crystal & case & functional & remark & encounter complex energy relative to the infinitely separated molecule and glass [eV] \\
\hline
ZrSiO4 in the amorphous state & reaction Si-O + H2 → Si-H + H-O of one molecule with one Si-O bond, at one 1.67 Å bond picked as typical, with the attacked Si bonded to 4 O, and the leaving O to 1 Si and 2 Zr at angles of 126° and 129° to the bond & rev-vdW-DF2 on r²SCAN+rVV10 geometries & not checked against measurements; a learned potential made the glass; the search is unsure in glasses with a metal & 0.22 \\
SrTiO3 in the amorphous state & reaction Sr-O + H2 → Sr-H + H-O of one molecule with one Sr-O bond, at one 2.48 Å bond picked as typical, with the attacked Sr bonded to 6 O, and the leaving O to 1 Ti and 3 Sr at angles of 99°, 110° and 149° to the bond & PBE0-D3(BJ) on r²SCAN+rVV10 geometries & not checked against measurements; a learned potential made the glass; other bonds change too; the search is unsure in glasses with a metal & 0.48 \\
carbon-doped oxide (SiCOH) with one CH3 for every three Si (amorphous Si30C10O55H30 model) & reaction Si-O + CH3OH → Si-OCH3 + H-O of one molecule with one Si-O bond, at one 1.63 Å bond picked for a low product, with the attacked Si bonded to 3 O and 1 C, and the leaving O to 2 Si at an angle of 151° to the bond & r²SCAN on r²SCAN+rVV10 geometries & not checked against measurements; the glass is a bond-switching model & 0.12 \\
Nb2O5 in the amorphous state & reaction Nb-O + HBr → Nb-Br + H-O of one molecule with one Nb-O bond, at one 1.94 Å bond picked as typical, with the attacked Nb bonded to 7 O, and the leaving O to 2 Nb at an angle of 166° to the bond & PBE0-D3(BJ) on r²SCAN+rVV10 geometries & not checked against measurements; a learned potential made the glass; the search is unsure in glasses with a metal & 0.82 \\
amorphous WO3 & reaction W-O + H2S → W-SH + H-O of one molecule with one W-O bond, at one 2.02 Å bond picked as typical, with the attacked W bonded to 5 O, and the leaving O to 2 W at an angle of 170° to the bond & r²SCAN on r²SCAN+rVV10 geometries & not checked against measurements; a learned potential made the glass; other bonds change too; its cells are open ones, with large voids; the search is unsure in glasses with a metal & -0.51 \\
BPSG (Si28B6P4O75 model, Si:B:P = 14:3:2) & reaction P-O + CH3OH → P-OCH3 + H-O of one molecule with one P-O bond, at one 1.56 Å bond picked for a low transition state, with the attacked P bonded to 4 O, and the leaving O to 1 P and 1 Si at an angle of 147° to the bond & r²SCAN on r²SCAN+rVV10 geometries & not checked against measurements; the glass is a bond-switching model & -0.26 \\
As2Se3 in the amorphous state & reaction As-Se + NH3 → As-NH2 + H-Se of one molecule with one As-Se bond, at one 2.43 Å bond picked for a low transition state and for a low product, with the attacked As bonded to 3 Se, and the leaving Se to 2 As at an angle of 91° to the bond & r²SCAN on r²SCAN+rVV10 geometries & not checked against measurements; a learned potential made the glass & 0.00 \\
SiO2 glass with six Si atoms per OH group (represented by Si36O75H6) & reaction Si-O + H2S → Si-SH + H-O of one molecule with one Si-O bond, at one 1.61 Å bond picked for a low product, with the attacked Si bonded to 4 O, and the leaving O to 2 Si at an angle of 141° to the bond & r²SCAN on r²SCAN+rVV10 geometries & not checked against measurements; the glass is a bond-switching model & 0.03 \\
amorphous Hf2Si2O5N2 & reaction Si-N + HCl → Si-Cl + H-N of one molecule with one Si-N bond, at one 1.72 Å bond picked as typical, with the attacked Si bonded to 2 O and 2 N, and the leaving N to 3 Si at angles of 109° and 128° to the bond & rev-vdW-DF2 on r²SCAN+rVV10 geometries & not checked against measurements; a learned potential made the glass; other bonds change too; the search is unsure in glasses with a metal & 1.93 \\
Ta2O5 in the amorphous state & reaction Ta-O + CH3OH → Ta-OCH3 + H-O of one molecule with one Ta-O bond, at one 1.84 Å bond picked as typical, with the attacked Ta bonded to 6 O, and the leaving O to 2 Ta at an angle of 145° to the bond & rev-vdW-DF2 on r²SCAN+rVV10 geometries & not checked against measurements; a learned potential made the glass; other bonds change too; the search is unsure in glasses with a metal; includes a lasting rearrangement of the glass & 0.58 \\
non-crystalline SiC hydrogenated to 42 at.% H (cell formula Si40C44H60) & reaction Si-C + H2S → Si-SH + H-C of one molecule with one Si-C bond, at one 1.86 Å bond picked as typical, with the attacked Si bonded to 1 H and 3 C, and the leaving C to 4 Si at angles of 95°, 104° and 109° to the bond & r²SCAN+rVV10 & not checked against measurements; the glass is a bond-switching model & 0.47 \\
Y2Si2O7 in the amorphous state & reaction Y-O + NH3 → Y-NH2 + H-O of one molecule with one Y-O bond, at one 2.3 Å bond picked as typical, with the attacked Y bonded to 7 O, and the leaving O to 1 Si and 3 Y at angles of 98°, 105° and 129° to the bond & PBE0-D3(BJ) on r²SCAN+rVV10 geometries & not checked against measurements; a learned potential made the glass; the search is unsure in glasses with a metal & -0.13 \\
amorphous MgSiO3 & reaction Mg-O + H2 → Mg-H + H-O of one molecule with one Mg-O bond, at one 2.02 Å bond picked for a low product, with the attacked Mg bonded to 5 O, and the leaving O to 1 Si and 2 Mg at angles of 91° and 137° to the bond & r²SCAN on r²SCAN+rVV10 geometries & not checked against measurements; a learned potential made the glass; other bonds change too; the search is unsure in glasses with a metal; counted from a lower form of the glass & 0.12 \\
phosphosilicate glass (P/Si molar ratio 0.125, simulated as Si32P4O74) & reaction P=O + H2 → P(H)-OH of one molecule with one P=O bond, at one 1.45 Å bond picked as typical, with the attacked P bonded to O at 1.45, O at 1.57, O at 1.58 and O at 1.58 Å, and the double bond's O to 1 P & PBE0-D3(BJ) on r²SCAN+rVV10 geometries & not checked against measurements; the glass is a bond-switching model & -0.13 \\
low-density amorphous form of SiO2 & reaction Si-O + NH3 → Si-NH2 + H-O of one molecule with one Si-O bond, at one 1.63 Å bond picked as typical, with the attacked Si bonded to 4 O, and the leaving O to 2 Si at an angle of 136° to the bond & rev-vdW-DF2 on r²SCAN+rVV10 geometries & not checked against measurements; the glass is a bond-switching model & 0.05 \\
hydrogenated amorphous silicon, with 10% H (modelled as H12Si108) & reaction Si-Si + HBr → Si-Br + H-Si of one molecule with one Si-Si bond, at one 2.33 Å bond picked for a low transition state, with the attacked Si bonded to 4 Si, and the leaving Si to 4 Si at angles of 89°, 111° and 134° to the bond & rev-vdW-DF2 on r²SCAN+rVV10 geometries & not checked against measurements; a learned potential made the glass; some cells of the glass have a lower form & -0.48 \\
amorphous hydrogenated silicon-rich nitride (SiN:H) with 13 atomic percent hydrogen (simulation cell Si52N56H16) & reaction Si-Si + NH3 → Si-NH2 + H-Si of one molecule with one Si-Si bond, at one 2.37 Å bond picked as typical, with the attacked Si bonded to 2 N and 2 Si, and the leaving Si to 1 H, 2 N and 1 Si at angles of 100°, 114° and 119° to the bond & PBE0-D3(BJ) on r²SCAN+rVV10 geometries & not checked against measurements; the glass is a bond-switching model & -0.63 \\